{"compound": "EuAu", "space_group": "Cmcm", "system": "+0.8% biaxial strain in the (001) plane", "method": "PET-OMat-S (machine-learned potential)", "atomic volume [Å³ per atom]": 28.1}
{"compound": "Ti2MnIn", "space_group": "P4/mmm", "method": "r2SCAN", "atomic volume [Å³ per atom]": 16.0}
{"compound": "CoCu11", "space_group": "C2/m", "system": "+1.5% (010) biaxial strain", "method": "r2SCAN", "atomic volume [Å³ per atom]": 11.7}
{"compound": "FeRhPdGa", "space_group": "F-43m", "method": "PET-OMat-S (machine-learned potential)", "atomic volume [Å³ per atom]": 14.0}